Computed values

## fluorinated m-HfO2(-111) slab with 18.3 F atoms per nm² of surface, C atom (bonded to H, 2 C and Hf; one of 5 alike) of intact adsorbed HfCp(NMe2)3, coverage 0.76 × 10¹⁴ cm⁻²
HSE06 ΔSCF on r²SCAN+rVV10 geometries results
remark: its lab check passed, but had no case like this; the surface is metastable, as it has a lower form; a bond of the surface opens
binding energy E_b of the carbon 1s level with respect to the vacuum level of the surface without adsorbates (calibrated to one measured line): 291.38 eV

## clean Mo(110), C atom (bonded to 3 H and N; one of 3 alike) of intact adsorbed AlH3(NMe3), coverage 0.89 × 10¹⁴ cm⁻²
RPBE ΔSCF on r²SCAN+rVV10 geometries results
remark: its lab check passed, but had no case like this; at best metastable, as a reacted form is lower; the hole is probably overscreened in this small cell; a charge-transfer final state, so the main line may lie higher
binding energy of the C 1s photoemission line (zero at the Fermi level, calibrated using one measured line): 287.45 eV

## hydroxylated anatase TiO2(001), with 4.7 terminal OH per nm², C atom (bonded to H and 2 C; one of 4 alike) of intact adsorbed benzotriazole, coverage 0.78 per nm²
r²SCAN ΔSCF on r²SCAN+rVV10 geometries results
remark: its lab check passed, but had no case like this; the real surface's full reconstruction is left out
binding energy E_b of the carbon 1s level with respect to the vacuum level of the surface without adsorbates (calibrated to one measured line): 290.54 eV

## clean Ru(0001), C atom (bonded to O and 2 C, and to Ru of the surface; C-O 1.39 Å, C-C 1.46 to 1.51 Å, C-surface Ru 2.32 Å; one of 2 alike) of intact adsorbed Ru(acac)3, coverage 0.63 × 10¹⁴ cm⁻²
r²SCAN ΔSCF on r²SCAN+rVV10 geometries results
remark: its lab check passed, but had no case like this; partly dissociated, with a bond stretched by over 18%
binding energy of the C 1s photoemission line (zero at the Fermi level, calibrated using one measured line): 285.20 eV

## clean Ta(110), C atom (bonded to 3 H and Si, and to Ta of the surface) of intact adsorbed SiMe3(NHSiMe3), coverage 0.81 × 10¹⁴ cm⁻²
PBEsol ΔSCF on r²SCAN+rVV10 geometries results
remark: its lab check passed, but had no case like this
binding energy of the C 1s photoemission line (zero at the Fermi level, calibrated using one measured line): 284.08 eV

## amorphous Si3N4 with NH2 and NH surface densities of 4.3 and 4.3 nm⁻², respectively, C atom (in a molecule with no bond to the surface; bonded to 3 H and N; one of 4 alike) of intact adsorbed SiMe2(NMe2)2, coverage 0.86 × 10¹⁴ cm⁻²
HSE06 ΔSCF on r²SCAN+rVV10 geometries results
remark: its lab check passed, but had no case like this; one small patch, and a learned potential made the glass; the surface is metastable, as it has a lower form
binding energy E_b of the carbon 1s level with respect to the vacuum level of the surface without adsorbates (calibrated to one measured line): 290.06 eV

## (101) face of alpha-cristobalite SiO2 carrying 4.9 hydroxyls per square nanometre as single silanols, C atom (in C3H9O2Si; bonded to 3 H and Si) of the adsorbed product of the step O-H* + SiMe(OMe)3 → O-SiMe(OMe)2* + MeOH, coverage 0.61 × 10¹⁴ cm⁻²
r²SCAN ΔSCF on r²SCAN+rVV10 geometries results
remark: its lab check passed, but had no case like this; the product may have lower forms
binding energy E_b of the carbon 1s level with respect to the vacuum level of the surface without adsorbates (calibrated to one measured line): 290.55 eV

## am-Al2O3 with a surface OH concentration of 7.2 per nm², C atom (bonded to 2 H, N and C; one of 8 alike) of intact adsorbed Hf(NEt2)4, coverage 0.45 × 10¹⁴ cm⁻²
HSE06 ΔSCF on r²SCAN+rVV10 geometries results
remark: its lab check passed, but had no case like this; one small patch, and a learned potential made the glass; the surface is metastable, as it has a lower form; at best metastable, as a reacted form is lower
binding energy E_b of the carbon 1s level with respect to the vacuum level of the surface without adsorbates (calibrated to one measured line): 289.84 eV

## clean TiN(100), C atom (in CH3In; bonded to 3 H and In) of the adsorbed product of the step InMe2* → InMe* + Me* (earlier: InMe3 dissociates at its bond to Me), coverage 0.86 × 10¹⁴ cm⁻²
RPBE ΔSCF on r²SCAN+rVV10 geometries results
remark: its lab check passed, but had no case like this; the program warned about the relaxation's electronic state; the product may have lower forms
binding energy of the C 1s photoemission line (zero at the Fermi level, calibrated using one measured line): 283.92 eV

## clean β-Ga2O3(010) surface, C atom (in C4H10Al; bonded to 2 H, C and Al, and to Ga of the surface) of reacted AlEt3 (split into C4H10Al (on Ga and O) and C2H5 (on Ga)), coverage 0.73 × 10¹⁴ cm⁻²
HSE06 ΔSCF on r²SCAN+rVV10 geometries results
remark: its lab check passed, but had no case like this; the surface is metastable, as it has a lower form; other products may be lower
binding energy E_b of the carbon 1s level with respect to the vacuum level of the surface without adsorbates (calibrated to one measured line): 290.64 eV

## clean W(110), C atom (bonded to 3 H and N; one of 4 alike) of intact adsorbed Hf(NEtMe)4, coverage 0.67 × 10¹⁴ cm⁻²
PBEsol ΔSCF on r²SCAN+rVV10 geometries results
remark: its lab check passed, but had no case like this
binding energy of the C 1s photoemission line (zero at the Fermi level, calibrated using one measured line): 285.38 eV

## hydroxylated m-ZrO2(001) slab with 7.5 bridge-bonded OH per nm² of surface, C atom (in C3H9Si; bonded to 3 H and Si; one of 3 alike) of reacted SiMe3Cl (split into C3H9Si (on O) and Cl (on Zr)), coverage 0.93 × 10¹⁴ cm⁻²
PBEsol ΔSCF on r²SCAN+rVV10 geometries results
remark: its lab check passed, but had no case like this; other products may be lower
binding energy E_b of the carbon 1s level with respect to the vacuum level of the surface without adsorbates (calibrated to one measured line): 288.77 eV

## structurally distorted (100)-oriented cubic TaN with a bare surface, C atom (bonded to 3 H and N; one of 4 alike) of intact adsorbed Zr(NEtMe)4, coverage 0.65 × 10¹⁴ cm⁻²
PBEsol ΔSCF on r²SCAN+rVV10 geometries results
remark: its lab check passed, but had no case like this; the thin slab distorts; the surface is metastable, as it has a lower form; the slab is probably too thin, so it may be 0.4 eV off; the hole is probably overscreened in this small cell
binding energy of the C 1s photoemission line (zero at the Fermi level, calibrated using one measured line): 286.18 eV

## bare Cu(100), C atom (bonded to H and 2 C, and to Cu of the surface; one of 5 alike) of intact adsorbed aniline, coverage 0.99 per nm²
r²SCAN ΔSCF on r²SCAN+rVV10 geometries results
remark: its lab check passed, but had no case like this
binding energy of the C 1s photoemission line (zero at the Fermi level, calibrated using one measured line): 284.75 eV

## bare C54-TiSi2(001), C atom (bonded to 2 H, N and C; one of 6 alike) of intact adsorbed Ta(NtBu)(NEt2)3, coverage 0.64 per nm²
PBEsol ΔSCF on r²SCAN+rVV10 geometries results
remark: its lab check passed, but had no case like this; the thin slab distorts; the surface is metastable, as it has a lower form; partly dissociated, with a bond stretched by over 18%; at best metastable, as a reacted form is lower; a bond of the surface opens
binding energy of the C 1s photoemission line (zero at the Fermi level, calibrated using one measured line): 285.59 eV

## hydroxylated wurtzite ZnO(0001), with 5.6 bridging OH per nm², C atom (in C9H21O3Ti; bonded to 3 H and C; one of 6 alike) of the adsorbed product of the step O-H* + Ti(OiPr)4 → O-Ti(OiPr)3* + iPrOH, coverage 0.92 per nm²
HSE06 ΔSCF on r²SCAN+rVV10 geometries results
remark: its lab check passed, but had no case like this; the slab has an unscreened polarization field; the slab's own field lowers the top's lines by roughly 0.2 eV against the substrate's; the product may have lower forms
binding energy E_b of the carbon 1s level with respect to the vacuum level of the surface without adsorbates (calibrated to one measured line): 287.81 eV